First-principles data

strontium technetium oxide SrTc₂O₈ [R-3, #148], temperature: 300 K by r2SCAN meta-GGA -> 50% quantile of the κ_L-weighted phonon frequency distribution 42 cm^-1, 90% quantile of the κ_L-weighted phonon frequency distribution 326 cm^-1
rubidium cerium plutonium sulfide Rb₃CePu₂S₆ [C2/m, #12] by r2SCAN+rVV10 shifted to the HSE06 gap -> theoretical absorption onset energy minus bandgap 0.16 eV